Calculated properties

Within PBEsol, a (110) film of SrCaAuAg (about 8 Å thick) is found to have a density of electronic states g(E) within roughly 0.2 eV on either side of the Fermi level of 0.659 states/eV per atom.